Relaxed structures from a DFT study of MoCp2Cl2 adsorbed on Mo(110) precovered with 5.7 CH3 per nm²

They can include metastable forms and reference structures, such as a clean host or a free molecule. Learned potentials proposed many of the starting structures, and made any amorphous part.

A slab (C20Cl2H40Mo101, net moment 1.1 μB), relaxed in rev-vdW-DF2 with the first 50 atoms held:
163
Lattice="13.6343 0 0 -4.5448 12.8545 0 0 0 27.5" pbc="T T F"
Mo 0 0 6
Mo 2.727 0 6
Mo 5.454 0 6
Mo 8.181 0 6
Mo 10.907 0 6
Mo -0.909 2.571 6
Mo 1.818 2.571 6
Mo 4.545 2.571 6
Mo 7.272 2.571 6
Mo 9.998 2.571 6
Mo -1.818 5.142 6
Mo 0.909 5.142 6
Mo 3.636 5.142 6
Mo 6.363 5.142 6
Mo 9.089 5.142 6
Mo -2.727 7.713 6
Mo 0 7.713 6
Mo 2.727 7.713 6
Mo 5.454 7.713 6
Mo 8.181 7.713 6
Mo -3.636 10.284 6
Mo -0.909 10.284 6
Mo 1.818 10.284 6
Mo 4.545 10.284 6
Mo 7.272 10.284 6
Mo 0.909 1.286 8.226
Mo 3.636 1.286 8.226
Mo 6.363 1.286 8.226
Mo 9.089 1.286 8.226
Mo 11.816 1.286 8.226
Mo 0 3.856 8.226
Mo 2.727 3.856 8.226
Mo 5.454 3.856 8.226
Mo 8.181 3.856 8.226
Mo 10.907 3.856 8.226
Mo -0.909 6.427 8.226
Mo 1.818 6.427 8.226
Mo 4.545 6.427 8.226
Mo 7.272 6.427 8.226
Mo 9.999 6.427 8.226
Mo -1.818 8.998 8.226
Mo 0.909 8.998 8.226
Mo 3.636 8.998 8.226
Mo 6.363 8.998 8.226
Mo 9.089 8.998 8.226
Mo -2.727 11.569 8.226
Mo 0 11.569 8.226
Mo 2.727 11.569 8.226
Mo 5.454 11.569 8.226
Mo 8.181 11.569 8.226
Mo 2.715 0.011 10.448
Mo -0.906 2.576 10.433
Mo 4.528 2.59 10.435
Mo 6.379 5.141 10.437
Mo 9.088 5.147 10.437
Mo 0.012 7.693 10.443
Mo 2.726 7.705 10.423
Mo 1.835 10.264 10.439
Mo 7.289 10.28 10.447
Mo 0.015 0.015 10.46
Mo 8.197 0.007 10.46
Mo 10.919 0 10.458
Mo 1.815 2.576 10.457
Mo 7.27 2.57 10.476
Mo 9.998 2.568 10.491
Mo 3.639 5.138 10.473
Mo 11.807 5.134 10.463
Mo 0.911 5.158 10.472
Mo -2.71 7.676 10.453
Mo 5.462 7.715 10.466
Mo 8.181 7.724 10.457
Mo -3.629 10.276 10.455
Mo -0.917 10.283 10.463
Mo 4.552 10.269 10.456
Mo 0.913 12.847 10.461
Mo 6.275 1.261 12.542
Mo 0.904 1.238 12.601
Mo 3.612 1.227 12.607
Mo -0.025 3.79 12.574
Mo 10.877 3.833 12.58
Mo 1.787 6.424 12.631
Mo 4.504 6.392 12.555
Mo 10.042 6.464 12.617
Mo -1.787 9.047 12.575
Mo 1.003 9.034 12.562
Mo 3.719 9.002 12.607
Mo 9.098 8.973 12.568
Mo 8.243 11.484 12.601
Mo 0.029 11.559 12.57
Mo 5.478 11.587 12.556
Mo 9.085 1.235 12.714
Mo 11.83 1.238 12.68
Mo 2.669 3.849 12.678
Mo 5.446 3.831 12.67
Mo 8.18 3.852 12.686
Mo 7.297 6.419 12.663
Mo -2.67 11.521 12.748
Mo 2.739 11.579 12.676
Mo -0.906 6.468 12.777
Mo 6.324 9.022 12.752
C 10.445 0.257 14.402
C 7.426 0.539 14.364
C 2.096 0.623 14.413
C 12.166 3.099 14.366
C 8.056 9.864 14.389
C 1.178 10.612 14.358
H 4.851 3.28 14.511
H 11.558 0.326 14.603
C 5.392 5.521 14.577
C 0.538 6.531 14.619
C 11.283 6.5 14.64
C 4.897 9.084 14.632
C -2.148 10.27 14.624
H 3.102 1.048 14.718
H 6.448 0.978 14.715
H 8.198 1.262 14.73
H -0.555 3.65 14.725
C 7.032 3.824 14.739
H 1.664 6.567 14.746
H 10.159 6.618 14.722
H 3.773 8.921 14.703
H -1.773 9.205 14.687
H 0.956 9.561 14.702
H 5.694 12.033 14.672
H 11.29 3.635 14.816
C 7.713 5.122 14.757
H 4.438 6.042 14.84
C 6.713 6.191 14.779
H 2.186 10.806 14.792
H 8.213 10.92 14.758
H 1.355 1.308 14.896
H 12.222 2.138 14.909
C 5.57 4.069 14.939
H 8.869 9.262 14.862
H 7.127 9.523 14.883
H 0.484 11.261 14.936
H -2.525 12.518 14.95
H 3.041 12.487 14.975
H 9.993 0.826 15.232
Cl 2.545 3.892 15.22
H 11.528 5.6 15.223
H 0.266 5.655 15.23
H -2.001 7.367 15.219
H 0.211 7.438 15.153
H 5.05 10.025 15.187
H -3.074 10.264 15.221
H -1.386 10.811 15.205
H 7.49 2.975 15.251
H 8.669 5.237 15.266
H 5.259 8.256 15.258
H 6.828 7.031 15.466
Mo 4.447 4.576 16.697
H 6.025 1.96 16.787
Cl 3.507 6.725 17.119
H 3.45 1.829 17.522
C 5.524 2.656 17.456
C 4.167 2.576 17.857
H 7.144 4.147 17.947
C 6.107 3.834 18.035
C 3.879 3.677 18.715
C 5.082 4.455 18.829
H 2.922 3.892 19.181
H 5.189 5.373 19.402

A slab (C20Cl2H40Mo101, net moment 1.2 μB), relaxed in rev-vdW-DF2 with the first 50 atoms held:
163
Lattice="13.6343 0 0 -4.5448 12.8545 0 0 0 27.5" pbc="T T F"
Mo 0 0 6
Mo 2.727 0 6
Mo 5.454 0 6
Mo 8.181 0 6
Mo 10.907 0 6
Mo -0.909 2.571 6
Mo 1.818 2.571 6
Mo 4.545 2.571 6
Mo 7.272 2.571 6
Mo 9.998 2.571 6
Mo -1.818 5.142 6
Mo 0.909 5.142 6
Mo 3.636 5.142 6
Mo 6.363 5.142 6
Mo 9.089 5.142 6
Mo -2.727 7.713 6
Mo 0 7.713 6
Mo 2.727 7.713 6
Mo 5.454 7.713 6
Mo 8.181 7.713 6
Mo -3.636 10.284 6
Mo -0.909 10.284 6
Mo 1.818 10.284 6
Mo 4.545 10.284 6
Mo 7.272 10.284 6
Mo 0.909 1.286 8.226
Mo 3.636 1.286 8.226
Mo 6.363 1.286 8.226
Mo 9.089 1.286 8.226
Mo 11.816 1.286 8.226
Mo 0 3.856 8.226
Mo 2.727 3.856 8.226
Mo 5.454 3.856 8.226
Mo 8.181 3.856 8.226
Mo 10.907 3.856 8.226
Mo -0.909 6.427 8.226
Mo 1.818 6.427 8.226
Mo 4.545 6.427 8.226
Mo 7.272 6.427 8.226
Mo 9.999 6.427 8.226
Mo -1.818 8.998 8.226
Mo 0.909 8.998 8.226
Mo 3.636 8.998 8.226
Mo 6.363 8.998 8.226
Mo 9.089 8.998 8.226
Mo -2.727 11.569 8.226
Mo 0 11.569 8.226
Mo 2.727 11.569 8.226
Mo 5.454 11.569 8.226
Mo 8.181 11.569 8.226
Mo 8.17 0.006 10.439
Mo 10.897 0.003 10.432
Mo 4.526 2.579 10.436
Mo 12.72 2.569 10.44
Mo -1.809 5.142 10.433
Mo 9.101 5.139 10.442
Mo -2.734 7.732 10.44
Mo 2.758 7.688 10.443
Mo 5.448 7.732 10.422
Mo 8.193 7.742 10.445
Mo -0.885 10.272 10.436
Mo 4.513 10.274 10.436
Mo 13.628 0.001 10.47
Mo 1.812 2.57 10.453
Mo 7.252 2.592 10.48
Mo 9.985 2.602 10.456
Mo 0.921 5.129 10.455
Mo 3.644 5.135 10.476
Mo 6.372 5.142 10.473
Mo 0.004 7.714 10.457
Mo -3.631 10.28 10.479
Mo 1.813 10.28 10.489
Mo 7.28 10.287 10.466
Mo -1.802 12.836 10.465
Mo 0.923 12.852 10.472
Mo 10.058 6.481 12.533
Mo 0.89 8.94 12.549
Mo 5.519 11.6 12.543
Mo 3.632 1.205 12.596
Mo 0.852 1.272 12.596
Mo 6.386 1.294 12.558
Mo 9.005 1.261 12.558
Mo 11.712 1.274 12.598
Mo -0.022 3.842 12.627
Mo 10.877 3.809 12.621
Mo -0.898 6.389 12.553
Mo 1.782 6.36 12.605
Mo 7.226 6.4 12.579
Mo 3.685 9.007 12.636
Mo 6.404 9.067 12.59
Mo -2.734 11.543 12.567
Mo 2.7 3.752 12.655
Mo 5.439 3.805 12.666
Mo 4.543 6.44 12.676
Mo -1.816 9.024 12.689
Mo 9.075 8.968 12.745
Mo 2.77 11.504 12.731
Mo 8.196 11.635 12.698
Mo -0.01 11.611 12.753
Mo 8.203 4.02 12.898
C 7.578 0.63 14.399
C 0.186 5.636 14.364
C 10.343 7.948 14.44
C -0.125 9.707 14.417
C -3.728 12.488 14.382
C 6.775 12.459 14.389
H 4.884 3.058 14.561
C 4.913 5.343 14.616
C 6.057 6.283 14.593
H 10.242 6.826 14.619
C 7.612 9.173 14.609
C 3.283 10.215 14.63
H 5.692 12.165 14.569
C 4.125 0.087 14.657
H 0.974 0.708 14.705
H 11.346 0.708 14.665
H 8.575 1.016 14.745
H 10.923 3.631 14.689
C 9.792 3.779 14.674
H 0.118 4.581 14.748
C 7.298 5.448 14.714
H -2.22 8.114 14.708
H 3.525 9.104 14.727
H 6.515 9.434 14.711
H 3.662 1.111 14.756
C 6.886 4.036 14.831
H 1.184 5.994 14.751
H 0.646 8.994 14.813
H 0.203 10.707 14.787
H -2.847 11.93 14.785
H 6.831 1.274 14.911
H 3.881 5.686 14.852
H 2.941 12.484 14.866
C 5.405 3.978 14.976
H -0.56 6.196 14.972
H -1.046 9.505 14.993
H 9.068 12.138 14.996
H 8.102 10.002 15.144
H 5.087 0.167 15.186
H 9.45 2.884 15.219
Cl 2.463 3.464 15.202
H 5.997 7.189 15.2
H 7.754 8.259 15.205
H 2.37 10.295 15.243
H 4.109 10.691 15.185
H 7.279 11.976 15.242
H 9.65 4.653 15.327
H 8.099 5.842 15.345
H 9.783 8.387 15.278
H -1.088 12.326 15.279
H 7.467 3.34 15.44
Mo 4.191 4.437 16.706
H 6.214 2.166 17.012
Cl 2.934 6.462 16.997
C 5.572 2.8 17.619
H 3.678 1.618 17.688
C 4.236 2.502 17.99
C 5.919 4.089 18.144
H 6.885 4.58 18.057
C 3.732 3.581 18.775
C 4.775 4.563 18.868
H 2.737 3.652 19.204
H 4.697 5.52 19.378

A slab (C20Cl2H40Mo101), relaxed in rev-vdW-DF2 with the first 50 atoms held:
163
Lattice="13.6343 0 0 -4.5448 12.8545 0 0 0 27.5" pbc="T T F"
Mo 0 0 6
Mo 2.727 0 6
Mo 5.454 0 6
Mo 8.181 0 6
Mo 10.907 0 6
Mo -0.909 2.571 6
Mo 1.818 2.571 6
Mo 4.545 2.571 6
Mo 7.272 2.571 6
Mo 9.998 2.571 6
Mo -1.818 5.142 6
Mo 0.909 5.142 6
Mo 3.636 5.142 6
Mo 6.363 5.142 6
Mo 9.089 5.142 6
Mo -2.727 7.713 6
Mo 0 7.713 6
Mo 2.727 7.713 6
Mo 5.454 7.713 6
Mo 8.181 7.713 6
Mo -3.636 10.284 6
Mo -0.909 10.284 6
Mo 1.818 10.284 6
Mo 4.545 10.284 6
Mo 7.272 10.284 6
Mo 0.909 1.286 8.226
Mo 3.636 1.286 8.226
Mo 6.363 1.286 8.226
Mo 9.089 1.286 8.226
Mo 11.816 1.286 8.226
Mo 0 3.856 8.226
Mo 2.727 3.856 8.226
Mo 5.454 3.856 8.226
Mo 8.181 3.856 8.226
Mo 10.907 3.856 8.226
Mo -0.909 6.427 8.226
Mo 1.818 6.427 8.226
Mo 4.545 6.427 8.226
Mo 7.272 6.427 8.226
Mo 9.999 6.427 8.226
Mo -1.818 8.998 8.226
Mo 0.909 8.998 8.226
Mo 3.636 8.998 8.226
Mo 6.363 8.998 8.226
Mo 9.089 8.998 8.226
Mo -2.727 11.569 8.226
Mo 0 11.569 8.226
Mo 2.727 11.569 8.226
Mo 5.454 11.569 8.226
Mo 8.181 11.569 8.226
Mo 0.91 5.117 10.45
Mo -1.819 5.17 10.446
Mo 8.182 7.686 10.448
Mo 2.723 0.006 10.457
Mo 5.454 0 10.464
Mo 10.906 0.027 10.455
Mo 7.273 2.544 10.453
Mo -0.909 2.571 10.462
Mo 1.823 2.566 10.455
Mo 4.544 2.595 10.452
Mo 9.995 2.577 10.453
Mo 3.633 5.149 10.453
Mo 6.363 5.141 10.461
Mo 9.093 5.135 10.454
Mo -2.73 7.72 10.453
Mo -0.001 7.714 10.46
Mo 2.728 7.706 10.452
Mo 5.452 7.738 10.451
Mo -3.632 10.278 10.455
Mo -0.91 10.309 10.451
Mo 1.818 10.258 10.451
Mo 4.541 10.291 10.457
Mo 7.27 10.284 10.463
Mo 3.638 12.848 10.454
Mo 9.091 12.829 10.453
Mo 3.652 1.223 12.606
Mo 0.897 1.348 12.602
Mo 6.367 1.314 12.612
Mo 11.819 1.257 12.606
Mo 5.45 3.831 12.608
Mo 10.922 3.801 12.598
Mo 0 3.889 12.603
Mo 8.162 3.92 12.602
Mo -0.913 6.402 12.605
Mo 4.558 6.366 12.602
Mo 1.803 6.49 12.6
Mo 7.273 6.452 12.606
Mo -1.801 8.936 12.601
Mo 0.911 9.024 12.608
Mo 6.361 8.965 12.603
Mo 9.076 9.054 12.598
Mo -0.003 11.544 12.61
Mo 5.471 11.508 12.607
Mo 2.711 11.635 12.601
Mo 8.182 11.588 12.614
Mo 9.093 1.286 12.685
Mo 2.724 3.857 12.677
Mo 9.998 6.427 12.677
Mo 3.636 8.997 12.676
Mo -2.728 11.569 12.681
C 7.43 0.356 14.411
C 10.736 2.232 14.37
C 1.06 2.965 14.403
C 4.421 4.79 14.419
C 8.319 5.498 14.414
C -1.952 7.352 14.416
C 1.935 8.061 14.421
C 5.282 9.899 14.386
C 9.214 10.606 14.417
C -1.043 12.492 14.422
H 3.626 0.726 14.72
H 0.949 1.87 14.683
H 10.893 3.315 14.685
H 8.183 4.412 14.715
H 4.556 5.88 14.711
H 1.798 6.971 14.71
H -1.819 8.441 14.71
H 9.104 9.506 14.69
H 5.418 10.977 14.71
H 2.736 12.123 14.705
H 8.371 0.637 14.927
H 6.614 0.904 14.941
H 11.549 1.675 14.896
H 9.82 1.939 14.923
H 1.994 3.274 14.916
H 0.226 3.486 14.933
H 5.244 4.254 14.948
H 3.484 4.491 14.929
H 9.259 5.797 14.919
H 7.499 6.041 14.943
H 10.74 7.051 14.917
H 2.872 8.357 14.931
H 1.112 8.598 14.949
H 6.102 9.355 14.918
H 4.344 9.593 14.895
H -3.467 10.904 14.904
H -1.983 12.182 14.924
H -1.135 6.813 14.952
H 8.393 11.106 14.98
H -0.221 11.957 14.954
H 0.099 0.201 15.906
Cl 6.602 12.383 16.593
C 0.375 0.275 16.956
H 0.298 2.468 17.283
H 9.693 10.979 17.566
C 0.482 1.478 17.685
C -3.969 12.028 17.845
Cl 11.328 2.389 18.107
Mo 12.338 0.202 18.651
H 5.155 11.433 18.683
C 0.748 1.174 19.05
C -3.694 12.594 19.137
C 5.871 11.826 19.396
H 7.377 10.175 19.533
H 9.628 1.019 19.747
H 0.917 1.894 19.845
C 7.072 11.183 19.797
C 10.379 0.266 19.958
H -3.37 12.034 20.005
C 7.753 12.094 20.682
C 11.549 0.461 20.76
H 8.636 11.864 21.267
H 11.771 1.332 21.369

A slab (C20Cl2H40Mo101), relaxed in rev-vdW-DF2 with the first 50 atoms held:
163
Lattice="13.6343 0 0 -4.5448 12.8545 0 0 0 27.5" pbc="T T F"
Mo 0 0 6
Mo 2.727 0 6
Mo 5.454 0 6
Mo 8.181 0 6
Mo 10.907 0 6
Mo -0.909 2.571 6
Mo 1.818 2.571 6
Mo 4.545 2.571 6
Mo 7.272 2.571 6
Mo 9.998 2.571 6
Mo -1.818 5.142 6
Mo 0.909 5.142 6
Mo 3.636 5.142 6
Mo 6.363 5.142 6
Mo 9.089 5.142 6
Mo -2.727 7.713 6
Mo 0 7.713 6
Mo 2.727 7.713 6
Mo 5.454 7.713 6
Mo 8.181 7.713 6
Mo -3.636 10.284 6
Mo -0.909 10.284 6
Mo 1.818 10.284 6
Mo 4.545 10.284 6
Mo 7.272 10.284 6
Mo 0.909 1.286 8.226
Mo 3.636 1.286 8.226
Mo 6.363 1.286 8.226
Mo 9.089 1.286 8.226
Mo 11.816 1.286 8.226
Mo 0 3.856 8.226
Mo 2.727 3.856 8.226
Mo 5.454 3.856 8.226
Mo 8.181 3.856 8.226
Mo 10.907 3.856 8.226
Mo -0.909 6.427 8.226
Mo 1.818 6.427 8.226
Mo 4.545 6.427 8.226
Mo 7.272 6.427 8.226
Mo 9.999 6.427 8.226
Mo -1.818 8.998 8.226
Mo 0.909 8.998 8.226
Mo 3.636 8.998 8.226
Mo 6.363 8.998 8.226
Mo 9.089 8.998 8.226
Mo -2.727 11.569 8.226
Mo 0 11.569 8.226
Mo 2.727 11.569 8.226
Mo 5.454 11.569 8.226
Mo 8.181 11.569 8.226
Mo 0.013 0.018 10.402
Mo 8.196 -0.001 10.439
Mo 10.927 0.008 10.44
Mo 1.838 2.584 10.448
Mo 4.518 2.57 10.426
Mo 0.888 5.152 10.433
Mo 5.483 7.688 10.432
Mo -0.918 10.271 10.429
Mo 1.813 10.285 10.433
Mo 4.543 10.257 10.435
Mo 2.713 0.009 10.455
Mo 5.445 0.015 10.454
Mo -0.909 2.579 10.475
Mo 7.257 2.586 10.469
Mo 9.991 2.598 10.452
Mo 6.362 5.135 10.451
Mo 9.082 5.126 10.514
Mo 3.627 5.157 10.466
Mo 11.81 5.151 10.457
Mo 0.004 7.699 10.45
Mo 2.732 7.704 10.467
Mo 8.188 7.702 10.492
Mo 10.89 7.712 10.468
Mo -3.639 10.299 10.452
Mo 7.27 10.267 10.456
Mo 9.06 1.22 12.539
Mo 2.692 3.902 12.548
Mo 3.628 9.007 12.542
Mo 0.019 11.646 12.548
Mo 11.794 1.228 12.562
Mo 6.378 1.275 12.576
Mo -0.011 3.783 12.583
Mo -0.86 6.518 12.59
Mo 4.46 6.464 12.604
Mo -1.742 9.04 12.593
Mo 0.932 9.094 12.577
Mo 5.425 11.534 12.648
Mo -2.777 11.57 12.586
Mo 2.748 11.572 12.638
Mo 8.211 11.612 12.63
Mo 0.965 1.26 12.712
Mo 3.657 1.259 12.749
Mo 5.427 3.807 12.655
Mo 8.169 3.845 12.699
Mo 7.219 6.355 12.712
Mo 10.04 6.487 12.695
Mo 6.394 9.006 12.686
Mo 9.039 8.998 12.704
Mo 10.914 3.85 12.759
Mo 1.814 6.409 12.792
H 6.456 7.579 14.088
C 7.552 0.65 14.419
C 3.775 3.059 14.368
C 6.84 4.614 14.387
C 2.428 9.799 14.356
C 7.554 9.967 14.521
C 6.028 10.271 14.533
C 9.608 3.377 14.59
C -1.247 3.754 14.576
H 5.734 4.667 14.562
C 0.388 6.639 14.619
H 0.061 11.706 14.639
C -0.293 12.785 14.593
H 8.597 0.958 14.682
H 3.509 2.029 14.715
H 8.55 3.054 14.687
H 2.862 3.647 14.677
H -0.121 3.851 14.669
H 7.141 5.696 14.651
C 3.264 6.421 14.671
H 4.393 6.441 14.747
H -0.74 6.672 14.699
H 1.435 9.396 14.707
Cl -2.408 10.149 14.696
C 7.17 12.313 14.744
C 8.174 11.273 14.799
C 5.835 11.708 14.773
C 0.981 1.21 14.938
H 3.199 9.171 14.856
H 2.49 10.781 14.865
H 2.897 12.533 14.937
H 6.895 1.363 14.966
H 10.146 2.5 14.984
H 12.177 2.836 15.144
H 4.567 3.352 15.075
Cl 10.249 6.87 15.094
Mo 8.01 7.964 15.074
H 5.356 9.61 15.081
H 5.017 0.465 15.174
H 11.884 0.454 15.168
H -1.626 4.61 15.157
H 2.984 5.523 15.239
H 0.672 5.774 15.24
H 0.678 7.555 15.156
H -1.223 12.757 15.181
H 1.369 0.257 15.335
H -0.047 1.308 15.316
H 7.227 4.095 15.279
H 9.735 4.221 15.289
H 2.943 7.292 15.258
H 9.141 11.389 15.281
H 1.559 2.025 15.402
H 5.07 12.06 15.471
H 5.217 8.096 16.447
C 6.267 7.982 16.706
H 6.495 5.751 16.751
C 6.941 6.734 16.867
C 7.182 9.022 17.031
H 6.968 10.087 17.03
C 8.27 7.009 17.257
C 8.434 8.431 17.346
H 9.041 6.269 17.446
H 9.344 8.961 17.618
